{"formula": "NaCl-type CsF", "xc": "HSE06@PBE", "computed smallest direct gap [eV]": 7.727}
{"formula": "AgTaCl6", "sg": "R-3", "case": "-0.75% biaxial strain in the (0001) plane", "xc": "r²SCAN", "computed smallest direct gap [eV]": 2.242}
{"formula": "BaHfTe3", "sg": "R-3c", "xc": "SOGGA11-X", "computed smallest direct gap [eV]": 1.816}
{"formula": "SrCa4CdSe6", "sg": "C2/m", "case": "(010) in-plane biaxial strain of -1.2%", "xc": "r²SCAN0", "computed smallest direct gap [eV]": 3.963}